First-principles data

Within HSE06, substitutional H on the O site (4-fold site) in indium vanadate-V (substituted fraction x = 1/32) (remark: doubtful: the cells may differ in a second way, such as a distortion that only some of them made, so their differences needn't come from the stated change) is found to have a substitution energy of 1.98 eV.